Computed values

HSE06 on r²SCAN geometries predicts that an O atom (neighbours Ga at 1.83 Å (which has 4 O), Zn at 1.96 Å (4 O), In at 2.11 Å (3 O); 1.76 Å from the defect) at an O vacancy (charge +1; the missing O was bonded to 1 In, 1 Ga and 2 Zn; nearest metals Zn at 2.1 Å, Ga at 2.2 Å, In at 2.4 Å, Zn at 2.9 Å and Zn at 2.9 Å) in low-density amorphous InGaZnO4 (4.75 g/cm³) (remark: a learned potential made the glass; this form is never the stable one in HSE06) has a net s spin on the atom (in its PAW sphere) of 0.009 electrons and a net p spin on the atom (in its PAW sphere) of 0.057 electrons.